First-principles data

compound, symmetry, system, functional, remark, conduction band minimum below the vacuum level [eV]
C₁₂H₁₂Dy₂N₂O₁₆ (100) surface, P1̄, "terminated by H (out of CH₂O), with CH, H (out of HN), H, H, a half layer of O, H, N (out of HN), C (out of CH) and C beneath, from the bulk band edges", r2SCAN+rVV10, 4f levels left out, 2.06
Cs2LiVO4, Cmc21, "(041) surface, ending in Cs over O, CsLi, 2 O, Li and V, from the bulk band edges", hybrid DFT (HSE06), -, -0.52
ordered In₀.₈₇₅Al₀.₁₂₅As (110) surface, F4̄3m, "In₃AlAs₄-terminated, with As beneath, from the bulk band edges", r2SCAN+rVV10, -, 4.77
CdZnS2, Cm, "(11-3) surface, ending in CdZnS2 over CdZnS2, from the bulk band edges", hybrid DFT (HSE06), -, 4.17
C₂H₇N₄NaO₂ (011) surface, Pnma, "H-terminated, with H₃N beneath, from the bulk band edges", r2SCAN+rVV10, -, 1.09
lanthanum zinc titanate (001) surface, P2₁/c, "terminated by a half layer of La₂O₂, with 2 O, ZnTi, 2 O, La₂O₂ and 2 O beneath, from the bulk band edges", DFT (r2SCAN), -, 0.66
Ca₂SnO₂S₂ (201̄) surface, C2/m, "Ca-terminated, with O beneath, from the bulk band edges", DFT (r2SCAN), -, 2.18
ZnScInS4, Imma, "(001) surface, ending in half a plane of Zn over In2S4, from the bulk band edges", DFT (r2SCAN), -, 4.91
Cd3BeTe4, P-43m, "(100) surface, ending in half a plane of Cd over 2 Te, from the bulk band edges", r2SCAN+rVV10, -, 3.51
AlCrSbO₆ (110) surface, P4₂nm, "terminated by 3 O, with Al₂Cr₂Sb₂O₆ beneath, from the bulk band edges", r2SCAN+U, -, 6.50
AgCuInGaTe4, I-4, "(101) surface, ending in Te over In, from the bulk band edges", r2SCAN+rVV10, -, 4.38
Y₂AlF₉ (0001) surface, P3̄m1, "terminated by a half layer of F, with Y beneath, from the bulk band edges", hybrid DFT (HSE06), -, 2.68